* (101)-oriented monoclinic Zn$_{2}$Sn$_{2}$SbAs$_{3}$ surface in C2: r2SCAN+rVV10 surface energy 0.78 J/m2
* monoclinic Ba-Mg-Ga compound Ba$_{2}$Mg$_{16}$Ga in C2/m: r2SCAN meta-GGA net moment 0.00 μB/atom
* orthorhombic SrPbSiO$_{4}$ in P2$_{1}$2$_{1}$2$_{1}$: r2SCAN meta-GGA bulk modulus 72 GPa
* tetragonal Nb-W compound Nb$_{4}$W$_{5}$ in I4/mmm: r2SCAN meta-GGA density 14.25 g/cm³, energy above competing phases 16 meV/atom, states at Fermi level 0.53 per eV per atom